How well do first-principles methods describe cubic perovskite RbZnF3 (Pm-3m)?

Lattice constant a
- calculated, r2SCAN meta-GGA: 4.107 Å
- calculated, DFT (PBEsol): 4.105 Å
- calculated, DFT (PBE): 4.188 Å
- expt.: 4.11 Å (cubic perovskite, low-temperature phase)